Calculated properties

Crystal & Symmetry & System & Functional & Remark & Result \\
\hline
Cs2NaTaSe4 & No. 121 & - & MN12-SX & - & calculated bandgap energy 2.79 eV \\
Cs2K2OI2 & No. 139 & - & DFT-r2SCAN & doubtful & reciprocal of the direction-averaged inverse hole effective mass 3.291 m0 \\
LaHf2Cu3In6 & No. 12 & - & DFT-HSE06 & - & density of states within about 0.4 eV of the Fermi energy 0.359 states/eV per atom \\
Gd3GaO & No. 221 & -3.6% axial strain along [001] at fixed cross-section & MACE-MPA-0 (machine-learned potential) & not the ground state & lowest zone-center optical phonon frequency (negative if imaginary) 75.86 cm-1 \\
Ca3Tl3SeS2Cl3 & No. 8 & - & rVV10 & - & ΔHf -1.71 eV/atom \\
rutile GeO2 & - & under uniaxial strain of +1% in the [110] direction & rigid-ion Morse (force field) & - & E_strain 1.244 meV atom⁻¹; applied uniaxial stress (σ > 0 for tension) 4.187 GPa \\
Zr3IrCuNiAl3 & No. 174 & - & DFT-r2SCAN & - & density of states within about 0.2 eV of the Fermi energy 0.323 states/eV per atom \\
ordered Sr0.25Ca0.75Ag2 & No. 8 & - & DFT-r2SCAN & - & mass density 6.264 g/cm3; average nearest-neighbour interatomic distance 2.908 Å; lattice parameter a 9.440 Å; cell parameter along the b axis 7.379 Å; c-axis length 9.406 Å; lattice angle β of the conventional cell 120.0 deg \\